trigonal Co2Pd3Ru [#156] by LDA => net magnetization 0.60 Bohr magnetons per atom
monoclinic Cu8PtCo2 [#12] by r2SCAN => net magnetization 0.35 Bohr magnetons per atom
orthorhombic lanthanum manganite (LaMnO3) [#62] by r2SCAN => net magnetization 0.80 Bohr magnetons per atom
rhombohedral Ni4Co [#166], [0001] axis strained uniaxially by +1.2% by PBEsol => net magnetization 0.83 Bohr magnetons per atom
trigonal Fe2O [#164] by r2SCAN+rVV10 => net magnetization 2.27 Bohr magnetons per atom
GdAlH6 [R-3m], on the lattice of PrAlH6 by sX-LDA => net magnetization 0.87 Bohr magnetons per atom
trigonal Al2MnV3C2 [#156] by PBEsol => net magnetization 0.19 Bohr magnetons per atom
monoclinic HgMnF2 [#12] by PBEsol+U => net magnetization 0.00 Bohr magnetons per atom
chromium disulfide (CrS2), 2D sheet by r2SCAN (remark: not the ground state) => net magnetization 0.70 Bohr magnetons per atom
hexagonal iron(II) oxide (FeO) [#194], 120° spiral spin structure by LDA+U => net magnetization 0.00 Bohr magnetons per atom
TiCo7 [Fm-3m], -0.75% biaxial strain in the (001) plane by vdW-DF2 => net magnetization 0.92 Bohr magnetons per atom
Co3CuIn4 [P3m1] by HISS => net magnetization 0.77 Bohr magnetons per atom
rhombohedral CuCo3Mo3 [#160], external pressure of 8 GPa by PBEsol => net magnetization 0.27 Bohr magnetons per atom
tetragonal VTiO4 [#109], +2% strain along the [100] axis, no transverse cell relaxation by PBEsol => net magnetization 0.17 Bohr magnetons per atom
Mn3Fe2Co2 [Cm] by EV93 => net magnetization 1.60 Bohr magnetons per atom
monoclinic NiCo3Rh8Mo4 [#8], -1% biaxial strain parallel to (010) by r2SCAN => net magnetization 0.29 Bohr magnetons per atom
cubic Ta2TiNaO6 [#225] by PBEsol => net magnetization 0.22 Bohr magnetons per atom
tetragonal Co5Al4 [#139] by HSE06 => net magnetization 0.86 Bohr magnetons per atom
tetragonal TaNbVO6 [#102], FM by PBEsol => net magnetization 0.31 Bohr magnetons per atom
tetragonal RuSmGe [#129], same cell size and shape as SmFeGe by N12 => net magnetization 2.04 Bohr magnetons per atom
Li3UO4 [Cmmm] by PBEsol => net magnetization 0.12 Bohr magnetons per atom
tetragonal Co8Nb [#139], same cell size and shape as NbRu8 by PBEsol => net magnetization 1.30 Bohr magnetons per atom
A-gadolinium oxide, +1.6% biaxial strain parallel to (11-20) by HSE06 => net magnetization 2.80 Bohr magnetons per atom
Hf2Fe2In [P4/mbm] by AM05 => net magnetization 0.52 Bohr magnetons per atom